Calculated properties

Q: What does PET-OMat-S (machine-learned potential) give for CoIrHfSc [No. 216] (remark: without LO-TO splitting)?
A: The top zone-centre optical mode is 245 cm^-1.

Q: What does DFT (PBEsol) give for In-site Ru in rock-salt InAs [No. 225] (1 out of 16)?
A: The DOS near E_F (about ±0.4 eV) is 0.516 states/eV per atom.